{"compound": "monoclinic MoNi₂S₅", "space_group": "C2/m", "method": "r2SCAN+rVV10", "V/N [A^3/atom]": 16}